- ZrPdZn2 (space group Cmcm): DFT-r2SCAN R(450 nm) 54 %, R(550 nm) 57 %, R(633 nm) 53 %, R(650 nm) 53 %
- ScCo8 (space group I4/mmm): DFT-r2SCAN main component Vzz of the EFG tensor at Sc -0.57 ×10²¹ V/m², asymmetry parameter η of the Sc EFG tensor 0.00, magnitude of the Sc quadrupole coupling constant 3.02 MHz, max. NQR freq. (Sc) 0.648 MHz